Calculated properties

## bixbyite In2O3 in Ia-3, Li on In's site, C2-symmetric In site, charge +1, 1 unpaired electron, no free-carrier scattering, 1e20 defects/cm³
PBEsol (partly with r2SCAN force constants) + T-matrix and Boltzmann transport results
remark: the same calculation in r2SCAN missed its lab check on dopants that give free carriers; the defect's scattering is probably a little low; leaves out scattering by the defect's spin or reorientation
average phonon-defect scattering rate at 0.5 THz due to force-constant changes only: 0.32 ns⁻¹
average phonon-defect scattering rate at 1 THz due to force-constant changes only: 6.7 ns⁻¹
average phonon-defect scattering rate at 1.5 THz due to force-constant changes only: 110 ns⁻¹
average phonon-defect scattering rate at 2 THz due to force-constant changes only: 110 ns⁻¹
average phonon-defect scattering rate at 3 THz due to force-constant changes only: 110 ns⁻¹
average phonon-defect scattering rate at 4 THz due to force-constant changes only: 120 ns⁻¹

## ZnInGaO$_4$ in R3m, No. 160, vanadium substitutional on Ga, ordered model, charge +2, no free-carrier scattering, 1e20 defects/cm³
r2SCAN + T-matrix and Boltzmann transport results
remark: this method missed its lab check on dopants that give free carriers; the defect's scattering is probably a little low; the real, disordered material conducts heat much less well
average phonon-defect scattering rate at 0.5 THz due to force-constant changes only: 0.0089 ns⁻¹

## InN, Ti substitutional on In, charge +1, no free-carrier scattering, 1e20 defects/cm³
r2SCAN + T-matrix and Boltzmann transport results
remark: this method missed its lab check on dopants that give free carriers; the defect's scattering is probably a little low
average phonon-defect scattering rate at 0.5 THz due to force-constant changes only: 0.0031 ns⁻¹
average phonon-defect scattering rate at 1 THz due to force-constant changes only: 0.067 ns⁻¹
average phonon-defect scattering rate at 1.5 THz due to force-constant changes only: 0.50 ns⁻¹
average phonon-defect scattering rate at 2 THz due to force-constant changes only: 2.2 ns⁻¹
average phonon-defect scattering rate at 3 THz due to force-constant changes only: 23 ns⁻¹
average phonon-defect scattering rate at 4 THz due to force-constant changes only: 38 ns⁻¹

## 4H-SiC in P6$_3$mc, No. 186, Ba substitutional on C, 4H polytype, hexagonal (h) C site, charge +2, 2 unpaired electrons, no free-carrier scattering, 1e20 defects/cm³
PBEsol (partly with r2SCAN force constants) + T-matrix and Boltzmann transport results
remark: the same calculation in r2SCAN missed its lab check on dopants that give free carriers; the defect's scattering is probably a little low; leaves out scattering by the defect's spin or reorientation; from a small supercell, whose images affect the defect strongly; sensitive to a small gap between the defect's levels
average phonon-defect scattering rate at 2 THz due to force-constant changes only: 0.99 ns⁻¹
average phonon-defect scattering rate at 3 THz due to force-constant changes only: 7.6 ns⁻¹
average phonon-defect scattering rate at 4 THz due to force-constant changes only: 62 ns⁻¹
average phonon-defect scattering rate at 6 THz due to force-constant changes only: 210 ns⁻¹
average phonon-defect scattering rate at 8 THz due to force-constant changes only: 160 ns⁻¹
average phonon-defect scattering rate at 12 THz due to force-constant changes only: 170 ns⁻¹

## AlN, Zr substitutional on Al, charge -1, 2 unpaired electrons, no free-carrier scattering, 1e20 defects/cm³
HSE06 (partly with r2SCAN force constants) + T-matrix and Boltzmann transport results
remark: the same calculation in r2SCAN missed its lab check on dopants that give free carriers; the defect's scattering is probably a little low; leaves out scattering by the defect's spin or reorientation; from a small supercell, whose images affect the defect strongly
average phonon-defect scattering rate at 2 THz due to force-constant changes only: 0.97 ns⁻¹
average phonon-defect scattering rate at 3 THz due to force-constant changes only: 6.2 ns⁻¹
average phonon-defect scattering rate at 4 THz due to force-constant changes only: 31 ns⁻¹
average phonon-defect scattering rate at 6 THz due to force-constant changes only: 210 ns⁻¹
average phonon-defect scattering rate at 8 THz due to force-constant changes only: 130 ns⁻¹
average phonon-defect scattering rate at 12 THz due to force-constant changes only: 120 ns⁻¹

## BN in F$\bar{4}$3m, No. 216, Cl substitutional on N, neutral, 1e20 defects/cm³
HSE06 (partly with r2SCAN force constants) + T-matrix and Boltzmann transport results
remark: the same calculation in r2SCAN missed its lab check; from a small supercell, whose images affect the defect strongly
average phonon-defect scattering rate at 3 THz due to force-constant changes only: 0.16 ns⁻¹
average phonon-defect scattering rate at 4 THz due to force-constant changes only: 0.52 ns⁻¹
average phonon-defect scattering rate at 6 THz due to force-constant changes only: 2.9 ns⁻¹
average phonon-defect scattering rate at 8 THz due to force-constant changes only: 11 ns⁻¹
average phonon-defect scattering rate at 12 THz due to force-constant changes only: 110 ns⁻¹
average phonon-defect scattering rate at 16 THz due to force-constant changes only: 170 ns⁻¹

## ZnO, Ni interstitial defect, charge +2, 2 unpaired electrons, no free-carrier scattering, 1e20 defects/cm³
r2SCAN + T-matrix and Boltzmann transport results
remark: this method missed its lab check on dopants that give free carriers; the defect's scattering is probably a little low; leaves out scattering by the defect's spin or reorientation
average phonon-defect scattering rate at 1.5 THz due to force-constant changes only: 4.6 ns⁻¹
average phonon-defect scattering rate at 2 THz due to force-constant changes only: 58 ns⁻¹
average phonon-defect scattering rate at 3 THz due to force-constant changes only: 78 ns⁻¹
average phonon-defect scattering rate at 4 THz due to force-constant changes only: 95 ns⁻¹

## m-ZrO$_2$, Ge substitutional on Zr, neutral, 1e20 defects/cm³
r2SCAN + T-matrix and Boltzmann transport results
remark: this method missed its lab check; the host's anharmonic force constants fit less well than usual
average phonon-defect scattering rate at 1.5 THz due to force-constant changes only: 1.3 ns⁻¹
average phonon-defect scattering rate at 2 THz due to force-constant changes only: 5.1 ns⁻¹
average phonon-defect scattering rate at 3 THz due to force-constant changes only: 77 ns⁻¹
average phonon-defect scattering rate at 4 THz due to force-constant changes only: 88 ns⁻¹
average phonon-defect scattering rate at 6 THz due to force-constant changes only: 78 ns⁻¹
average phonon-defect scattering rate at 8 THz due to force-constant changes only: 120 ns⁻¹

## β-Si$_3$N$_4$, Pt interstitial defect, neutral, 1e20 defects/cm³
HSE06 (partly with r2SCAN force constants) + T-matrix and Boltzmann transport results
remark: the same calculation in r2SCAN missed its lab check; the change in the bonds probably reaches beyond the atoms calculated; this method makes the pure crystal's conductivity far too high
average phonon-defect scattering rate at 2 THz due to force-constant changes only: 0.095 ns⁻¹
average phonon-defect scattering rate at 3 THz due to force-constant changes only: 3.6 ns⁻¹
average phonon-defect scattering rate at 4 THz due to force-constant changes only: 5.1 ns⁻¹
average phonon-defect scattering rate at 6 THz due to force-constant changes only: 89 ns⁻¹
average phonon-defect scattering rate at 8 THz due to force-constant changes only: 92 ns⁻¹
average phonon-defect scattering rate at 12 THz due to force-constant changes only: 98 ns⁻¹

## ZnSe, P substitutional on Se, charge -1, no free-carrier scattering, 1e20 defects/cm³
HSE06 (partly with r2SCAN force constants) + T-matrix and Boltzmann transport results
remark: the same calculation in r2SCAN missed its lab check on dopants that give free carriers; the defect's scattering is probably a little low
average phonon-defect scattering rate at 0.5 THz due to force-constant changes only: 0.0013 ns⁻¹
average phonon-defect scattering rate at 1 THz due to force-constant changes only: 0.055 ns⁻¹
average phonon-defect scattering rate at 1.5 THz due to force-constant changes only: 1.4 ns⁻¹
average phonon-defect scattering rate at 2 THz due to force-constant changes only: 12 ns⁻¹
average phonon-defect scattering rate at 3 THz due to force-constant changes only: 10 ns⁻¹

## wurtzite BeO in P63mc, B on O's site, charge -3, no free-carrier scattering, 1e20 defects/cm³
r2SCAN + T-matrix and Boltzmann transport results
remark: this method missed its lab check on dopants that give free carriers; the defect's scattering is probably a little low
average phonon-defect scattering rate at 3 THz due to force-constant changes only: 1.7 ns⁻¹
average phonon-defect scattering rate at 4 THz due to force-constant changes only: 6.6 ns⁻¹
average phonon-defect scattering rate at 6 THz due to force-constant changes only: 120 ns⁻¹
average phonon-defect scattering rate at 8 THz due to force-constant changes only: 120 ns⁻¹
average phonon-defect scattering rate at 12 THz due to force-constant changes only: 230 ns⁻¹
average phonon-defect scattering rate at 16 THz due to force-constant changes only: 270 ns⁻¹